When the (Vac(In)–Zr(In)) defect complex in bixbyite indium(III) oxide is calculated with hybrid DFT (HSE06) (remark: Zr_In–v_In(+2) can rearrange into a lower defect; the host may rearrange around Zr_In–v_In(+2); v_In(+2) can rearrange into a lower defect; the host may rearrange around v_In(+2)), the binding energy Eb (energy released on pairing) for Fermi level at the host's own trapped hole's level is -0.22 eV.

We ran DFT (r2SCAN) on a (100)-oriented surface of LaIrIn2 (No. 63) (LaIrIn2 termination above LaIrIn2) and found that its tensile surface stress τ averaged over in-plane directions is 1.7 N/m.

When the (110) surface of MnGeO3 (C2/c) (ending in O over Mn) is calculated with r²SCAN+U, the tensile surface stress τ averaged over in-plane directions is 1.6 N/m.

We ran hybrid DFT (HSE06) on a (001)-oriented surface of Rb2Gd4Cu4S9 (No. 12) (Cu termination above S, from the bulk band edges) and found that its E_vac − E_VBM is 5.28 eV.

When a (100)-oriented surface of Cd2Si(P2O7)2 (No. 15) (Cd termination above O) is calculated with DFT (r2SCAN), the calculated E_gap at the surface is 4.68 eV.

When the (101) surface of Pr2Be2GeO7 (P-421m) (ending in Pr over 2 O, from the bulk band edges) is calculated with hybrid DFT (HSE06) (remark: 4f levels left out), the electron affinity is 0.78 eV.

We ran r²SCAN with HSE06 band edges on a W(C) center in 4H-silicon carbide (Wyckoff position 2b at (1/3, 2/3, 0.44)) (remark: further charges may be stable) and found that its no. of unpaired e⁻ (charge +3) is 1, its no. of unpaired e⁻ (charge +2) is 0.00, its no. of unpaired e⁻ (charge +1) is 1, its no. of unpaired e⁻ (charge 0) is 0.00 and its no. of unpaired e⁻ (charge -1) is 1.

When a Vac(Cu) center in Cu2ZrTe3 (No. 12) (Wyckoff site 4i, x = 0.29, y = 0, z = 0.58) is calculated with r²SCAN+rVV10 with HSE06 band edges, the (0/-) CTL above the VBM is 0.02 eV and the (0/-) CTL below the CBM is 0.28 eV.

We ran r²SCAN with HSE06 band edges on Y vacancy in YCuOSe (P4/nmm) (in the growth that favours it most) (remark: further charges may be stable) and found that its formation energy E_f of the defect with charge -3 for a Fermi level at the top of the valence band is 5.20 eV.

We ran r²SCAN on a learned potential's paths on interstitial Al (Al(i)) diffusion in EuCo2Al9 (No. 191) (path: the easiest) and found that its diffusion energy barrier is 0.51 eV.

We ran DFT (r2SCAN) on a (100)-oriented surface of Heusler Pd2HfAl (a half layer of Pd termination above HfAl) and found that its Pd surface-atom displacement along the outward normal, referenced to the slab center is -0.21 Å.

When the (103) surface of BaMg5Ag2 (Immm) (ending in Ag over BaMg5) is calculated with DFT (r2SCAN), the Ag surface-atom displacement along the outward normal, referenced to the slab center is -0.33 Å.

When an Ir(i) center in IrF3 (iridium trifluoride) (No. 167) is calculated with r²SCAN with HSE06 band edges, the no. of unpaired e⁻ (charge +1) is 2, the no. of unpaired e⁻ (charge 0) is 1 and the no. of unpaired e⁻ (charge -1) is 2.

We ran r²SCAN+rVV10 on a (102)-oriented surface of ordered CdTe0.5Se0.25S0.25 (No. 121) (Cd4Te2SeS termination above Cd4Te2SeS, from the bulk band edges) and found that its electron affinity is 4.76 eV.

We ran hybrid DFT (HSE06) on the (10-1) surface of Ca2RhNbO6 (P21/c) (ending in 2 O over O, from the bulk band edges) and found that its E_vac − E_VBM is 5.83 eV.

We ran DFT (r2SCAN) on the (100) surface of monoclinic Cr3Se4 (C2/m) (ending in Cr over Se) and found that its Cr surface-atom displacement along the outward normal, referenced to the slab center is -2.62 Å.

We ran r²SCAN+rVV10 on NaTl2F3 (No. 71) and found that its exfoliation energy normalised by in-plane area is 25.9 meV Å⁻², its energy of exfoliation is 75 meV per atom, its depth of the monolayer valence band maximum below the vacuum level is 5.08 eV and its electron affinity EEA of the free-standing monolayer is 3.07 eV.

We ran hybrid DFT (HSE06) on the (001) surface of Gd2HfO5 (Cmcm) (ending in Gd over O, from the bulk band edges) and found that its E_vac − E_VBM is 4.78 eV.

We ran DFT (r2SCAN) on a (001)-oriented surface of Cu3Si (tricopper silicide) (No. 139) (CuSi termination above 2 Cu and, on the other side, 2 Cu termination above CuSi) and found that its avg. surface energy γs is 1.63 J m⁻² and its mean tensile surface stress τ (in-plane average) is 1.2 N/m.

We ran hybrid DFT (HSE06) on a Vac(H) center in C7H10Al3FNO12P3 (No. 2) and found that its (0/-) CTL above the VBM is 4.29 eV and its (0/-) CTL below the CBM is 0.90 eV.

When a (010)-oriented surface of Mn3Al2B2 (No. 65) (a half layer of Mn termination above Al) is calculated with DFT (r2SCAN), the Mn surface-atom displacement along the outward normal, referenced to the slab center is 0.05 Å.

We ran r²SCAN+rVV10 on a (10-10)-oriented surface of Pd2Te3 (No. 164) (3 Te termination above 4 Pd) and found that its γ_surf is 0.66 J m⁻².

When the (411) surface of Sr2DyCu2GaO7 (Ima2) (ending in Sr over Cu2O4 (out of Cu2O5) and Dy2O) is calculated with DFT (r2SCAN), the E_vac − EF is 4.38 eV.

We ran DFT (r2SCAN) on a (100)-oriented surface of Mg4P6ON12 (No. 217) (a half layer of P termination above Mg2N4) and found that its occupied surface-state energy relative to the VBM is 1.42 eV, its energy of the lowest unoccupied surface state below the CBM is 2.16 eV and its tensile surface stress τ averaged over in-plane directions is 3.7 N/m.

We ran DFT (r2SCAN) on a (011)-oriented surface of Ba3Al2Sn2 (No. 71) (Ba termination above Ba and Sn) and found that its E_vac − EF is 2.49 eV.

When a dilute B(Si) center in CaPdSi (No. 14) is calculated with DFT (r2SCAN), the dissolution enthalpy under solute-saturated conditions is 1.36 eV and the misfit volume ΔV is -1.8 Å³ per solute atom.

When an In(Cd) center in CdGaSbSe (No. 160) (in the growth regime where the defect forms most readily) is calculated with r²SCAN+rVV10 with HSE06 band edges, the energy of defect formation with the Fermi level at the gap centre is 0.23 eV.

We ran DFT (r2SCAN) on the (102) surface of tetragonal Ba2YCu3O6 (P4/mmm) (ending in O (out of CuO2) over Y, from the bulk band edges) and found that its electron affinity is 4.25 eV.

When interstitial Mg in monoclinic ZrO2 (P21/c) is calculated with hybrid DFT (HSE06) (remark: further charges may be stable), the (2+/+) CTL above the VBM is 4.72 eV, the (2+/+) CTL below the CBM is 0.53 eV, the (+/0) CTL above the VBM is 5.04 eV and the (+/0) CTL below the CBM is 0.21 eV.

We ran r²SCAN with HSE06 band edges on Ge vacancy in SnGe3O8 (Immm) (site 2b at 0 0.5 0.5, in the growth that favours it most) (remark: further charges may be stable) and found that its formation energy E_f of the defect with charge +2 for a Fermi level at the top of the valence band is 6.75 eV, its formation energy E_f of the defect with charge +1 for a Fermi level at the top of the valence band is 6.95 eV, its formation energy E_f of the defect with charge 0 for a Fermi level at the top of the valence band is 8.05 eV, its formation energy E_f of the defect with charge -1 for a Fermi level at the top of the valence band is 9.92 eV, its formation energy E_f of the defect with charge -2 for a Fermi level at the top of the valence band is 11.42 eV and its formation energy E_f of the defect with charge -3 for a Fermi level at the top of the valence band is 13.14 eV.

We ran DFT (r2SCAN) on a neutral Vac(In) center in Ba3In2O6 (No. 139) (at the In-rich extreme) and found that its formation enthalpy is 6.78 eV.

When the (H(i)–Zn(Sn)) defect complex in cassiterite (stannic oxide) is calculated with hybrid DFT (HSE06) (remark: the host may rearrange around Zn_Sn–H_i(+1)), the total magnetic moment in charge state +1 is 0 μ_B.